Q: What does GW (G0W0 from r²SCAN) give for K2NiAs2 (Cmcm, #63)?
A: The quasiparticle weight at valence top is 0.62 and the quasiparticle weight at conduction bottom is 0.75.

Q: What does DFT (r2SCAN) give for Sc2Pd3Cu4 (C2/m, #12)?
A: The plasma frequency is 4.14 eV, the rms Fermi velocity is 4.41 ×10⁵ m/s, the resistivity times mean free path is 13.9 ×10⁻¹⁶ Ω m², the lowest plasma frequency is 3.98 eV, the highest plasma frequency is 4.37 eV and the resistivity times mean free path along best axis is 12.6 ×10⁻¹⁶ Ω m².